Calculated properties

According to DFT (r2SCAN), the Nb–O complex (NbW–OSe) in 2H-tungsten(IV) selenide (2H, expt. lattice, -1 charge state) (remark: such values missed their lab check, which had only other elements) has an initial-state Se 3d binding-energy shift from the perfect crystal (mean over 2 atoms 4.2 Å from the defect's centre) of -0.35 eV and an initial-state W 4f binding-energy shift from the perfect crystal (mean over 2 atoms 4.2 Å from the defect's centre) of -0.43 eV.